Compound & Space group & System & Method & Volume per atom [Å3/atom] \\
\hline
AgSnGaF6 & P3 & +3% biaxial strain in the (0001) plane & BEEF-vdW & 16.6 \\
Au8SF6 & R-3 & - & DFT-HSE06 & 17.2 \\
VRu3 & P63/mmc & - & SevenNet-l3i5 (machine-learned potential) & 13.8 \\
Ga2PN & P4/mmm & - & optB88-vdW & 13.9 \\
Bi3SbS4Te2 & Pm & - & optB86b-vdW & 28.3 \\
Ti3Ir2CoAl3 & P-62m & - & BLYP & 15.4 \\
HfSnS2Se2 & P-3m1 & -0.5% biaxial strain in the (0001) plane & r2SCAN+D3(BJ) & 23.8 \\
HfZrPt2Ga4 & Amm2 & at 12 GPa & DFT-r2SCAN & 15.6 \\
CoPtB2 & Amm2 & - & DFT-r2SCAN & 9.2 \\
CdRu2Al3 & P4/mmm & - & r2SCAN+rVV10 & 14.8 \\
YSi2NbO8 & I-4 & - & DFT-PBEsol & 9.9 \\
Ta2VMo & Fm-3m & - & DFT-r2SCAN & 16.2 \\
Cu2La2Sb2N & I4/mmm & - & DFT-PBEsol & 21.6 \\
Ag2LiAsSe4 & I-4 & - & DFT-HSE06 & 25.4 \\
TiIr2Sn & I4/mmm & - & PET-MAD-S 1.6 (machine-learned potential) & 15.8 \\
Ga2AlN2P & P3m1 & - & PET-MAD-S 1.6 (machine-learned potential) & 13.6 \\